Calculated properties

When a PdBi2(100) slab in Pa-3, No. 205 (slab: large) is calculated with r2SCAN, the r²SCAN ΔE_ads(O) is 1.31 eV, the CO adsorption energy (r2SCAN) is -0.32 eV and the r2SCAN adsorption energy of O relative to that of CO is 1.62 eV.
We ran RPBE against the same mixture relaxed again on TiNb7N12 in Pm, No. 6 (compare: mixture) and found that its energy above the competing-phase mixture (RPBE) is 134 meV/atom.